rhombohedral double perovskite TaBiBa2O6 by SevenNet-0+D3(BJ) (machine-learned potential) => energy relative to the Fm-3m structure -15.02 meV/atom
cubic TiZrBa2O6 (space group Fm-3m), started as R3m by MACE-MPA-0+D3(BJ) (machine-learned potential) => energy relative to the Fm-3m structure 0.00 meV/atom
anticotunnite sodium sulfide by r2SCAN => energy relative to the Fm-3m structure 33.56 meV/atom
ZrS2 (space group P21/c) by PBE+D3(BJ) => energy relative to the Fm-3m structure -222.2 meV/atom
tetragonal potassium hexabromostannate (space group P4/mnc) by PBE => energy relative to the Fm-3m structure -9.88 meV/atom
orthorhombic rubidium sulfide (Rb2S) (space group Pnma) by LDA => energy relative to the Fm-3m structure 8.83 meV/atom
rhombohedral NbZrPb2O6 (space group R3m) by PBE (remark: doubtful: it includes the strain energy of another functional's geometry) => energy relative to the Fm-3m structure -11.57 meV/atom